First-principles data

Ga<sub>2</sub>Os<sub>2</sub>LaC (P4/mmm, #123) was studied in r²SCAN, where its density of states N(E) averaged over approximately E<sub>F</sub> ± 0.4 eV equals 0.458 states/eV per atom. Zr substituting for Pt in PtN2 (Pa-3) (1 in 8) was studied in r²SCAN, where its substitution energy E<sub>sub</sub> equals -2.4 eV. Within r²SCAN, the (11-20) surface plane of LaCsTe<sub>2</sub> (R-3m, #166) (14.1-Å-thick slab) is found to have a γ<sub>surf</sub> of 0.4 J/m^2. Within r2SCAN+rVV10, the (010) surface plane of IrFeB (Fdd2, #43) (9.7-Å-thick slab) (remark: doubtful: it includes the strain energy of another functional's geometry) is found to have a γ<sub>surf</sub> of 2.3 J/m^2. In3GaAl2AsSb5 (P1) was studied in MACE-MPA-0 (machine-learned potential), where its G<sub>VRH</sub> equals 21.31 GPa, its VRH-averaged elastic modulus E equals 55.44 GPa, its highest zone-center phonon frequency of the computed cell equals 305.9 cm-1, its formation energy referenced to the C2 phases of Ga<sub>4</sub>Al<sub>2</sub>AsSb<sub>5</sub> and In<sub>4</sub>Al<sub>2</sub>AsSb<sub>5</sub> equals -0.006 meV atom⁻¹, its Poisson's ratio ν<sub>H</sub> in the Hill approximation equals 0.301 and its Vickers hardness H<sub>V</sub> from an empirical formula equals 3.218 GPa. Zn substituting for Bi in Bi2O2Se (I4/mmm) (1 in 10) was studied in GGA-PBEsol, where its largest on-site spin moment equals 0.172 μ_B. Within r2SCAN+D4, Zn at the Al position in delafossite AlAgO<sub>2</sub> (R-3m, #166) (1 out of 7) is found to have a substitution energy E<sub>sub</sub> of 5.7 eV. Within rev-vdW-DF2, Ga<sub>6</sub>Hf<sub>24</sub>SiC<sub>17</sub> (P31m, #157) is found to have a density of states N(E) averaged over approximately E<sub>F</sub> ± 0.4 eV of 0.221 states/eV per atom. Fe at the Ga position (site 5 of 6) in Ga<sub>6</sub>N<sub>4</sub>PAs (P3m1, #156) (1 out of 18) was studied in GGA-PBEsol, where its substitution energy E<sub>sub</sub> equals 1.4 eV. Within GGA-PBEsol, a neutral B interstitial in ordered Hf<sub>0.5</sub>Zr<sub>2</sub>Ti<sub>0.5</sub>Si<sub>2</sub> (P4/m, #83) (30 atoms per supercell, pure elements as reference) is found to have a defect formation enthalpy ΔH<sub>f</sub> of -0.8 eV. Within r²SCAN, the (10-11) surface plane of Al<sub>6</sub>CuLa<sub>2</sub>Si<sub>4</sub> (R-3m, #166) (3.6-Å-thick slab) is found to have an E<sub>vac</sub> − E<sub>F</sub> of 4.2 eV. Within GGA-PBEsol, a neutral Mn vacancy in a sheet of CdMn2Br6 (36-atom cell) is found to have an out-of-plane distance between the outermost atoms of 3.091 Å, a mean outward NN displacement Δr around the defect of 0.110 Å and a maximum host-atom displacement of 0.201 Å. Within GFN1-xTB (tight binding), ordered ZrSe<sub>0.75</sub>S<sub>0.25</sub> (I4mm, #107) (remark: doubtful: it relaxed to a cell whose proportions differ from the given one's by over 8%) is found to have a density of states N(E) averaged over approximately E<sub>F</sub> ± 0.4 eV of 3.599 states/eV per atom. Pt substituting for Ir in YTiNbIr2 (I-4m2) (1 in 10) was studied in PET-OMat-S (machine-learned potential), where its substitution energy E<sub>sub</sub> equals 0.0 eV. Within PET-OMat-S (machine-learned potential), V<sub>2</sub>Nb<sub>2</sub>Ta<sub>3</sub>N<sub>7</sub> (P3m1, #156) is found to have a bulk modulus K of 320 GPa. Sn at the As position (next to 1 Al and 3 Ga) in AlGaInAs<sub>3</sub> (P3m1, #156) (1 out of 12) was studied in HSE, where its calculated widest gap in the density of states around E<sub>F</sub> equals 0.625 eV and its calculated occupied-unoccupied gap equals 0.000 eV. Within r2SCAN+rVV10, the neutral Ga vacancy (site 1 of 6) in Ga<sub>6</sub>PAs<sub>4</sub>Sb (Cm, #8) (simulation box of 36 atoms) is found to have a calculated widest gap in the density of states around E<sub>F</sub> of 0.228 eV and a calculated occupied-unoccupied gap of 0.000 eV. Cu<sub>4</sub>NiCo<sub>7</sub> (P3m1, #156) was studied in r2SCAN+SOC, where its density of states N(E) averaged over approximately E<sub>F</sub> ± 0.4 eV equals 0.692 states/eV per atom, its largest on-site spin moment equals 1.806 μ_B and its maximum magnitude of the site-projected orbital moment equals 0.080 μ_B. Within GGA-PBEsol, a neutral Ir antisite on the Pd site in PdIr<sub>4</sub>Y<sub>5</sub> (P4/mmm, #123) (40 atoms per supercell, pure elements as reference) is found to have a defect formation enthalpy ΔH<sub>f</sub> of 0.3 eV. Within HISS+SOC, the (001) surface plane of HfIn<sub>2</sub>Cl<sub>2</sub>Br<sub>4</sub> (C2/m, #12) (6.0-Å-thick slab) is found to have a calculated bandgap of 4.1 eV. The (11-20) surface plane of CuAgCo<sub>2</sub> (R-3m, #166) (3.9-Å-thick slab) was studied in r²SCAN, where its γ<sub>surf</sub> equals 1.7 J/m^2. YCu4As2 (P42/mnm) was studied in SevenNet-0 (machine-learned potential), where its average volume per atom equals 16 Å^3/atom. Within r2SCAN+D3(BJ), Bi at the Se position (next to 1 Se) in AsSe<sub>2</sub> (C2/m, #12) (1 out of 24) is found to have a unit-cell parameter a of 15.22 Å, a unit-cell parameter b of 3.855 Å, a c-axis lattice parameter of 5.718 Å, a d<sub>avg</sub> (doped site to nearest atom) of 2.678 Å and a change in cell volume per atom of 1.238 %. The (100) surface plane of Co<sub>2</sub>YSi<sub>2</sub> (I4/mmm, #139) (3.8-Å-thick slab) was studied in vdW-DF3-opt2 (remark: doubtful: it includes the strain energy of another functional's geometry), where its γ<sub>surf</sub> equals 2.3 J/m^2. The (101) surface of Ru2CoAl2 (I4/mmm) (9.0 Å film) was studied in PBEsol+DMFT, where its calculated bandgap equals 0.0 eV. A free-standing 2D crystal of GeSSe was studied in LDA (remark: doubtful), where its CBM depth below vacuum equals 4.4 eV. ordered W<sub>1.5</sub>Mo<sub>1.5</sub>Al (Pmm2, #25) was studied in SG4, where its density of states N(E) averaged over approximately E<sub>F</sub> ± 0.4 eV equals 0.419 states/eV per atom. Within r²SCAN, the (100) surface plane of ZnPtRhTi (I-4m2, #119) (8.0-Å-thick slab) is found to have an average nearest-neighbor distance of 2.600 Å, a film thickness (nucleus to nucleus) of 6.529 Å and a shortest interatomic distance of 2.516 Å. CoLaBC (P4/nmm, #129) was studied in PBEsol+DMFT, where its calculated bandgap equals 0.0 eV. Within SG4, As at the Te position (next to 1 Cd, 3 Pb and 2 Sn) in SnCdPb<sub>2</sub>Te<sub>4</sub> (P2/m, #10) (6.25% As-doped) is found to have a calculated occupied-unoccupied gap of 0.000 eV. Within optB88-vdW, Sb at the Bi position in BiSc<sub>4</sub>As<sub>2</sub> (P2<sub>1</sub>/m, #11) (1 out of 4) (remark: doubtful: it includes the strain energy of another functional's geometry) is found to have a substitution energy E<sub>sub</sub> of -0.5 eV. Within r²SCAN, the (100) surface of Pd2Si (P4/nmm) (9.3 Å film) is found to have a density of states N(E) averaged over approximately E<sub>F</sub> ± 0.2 eV of 0.268 states/eV per atom.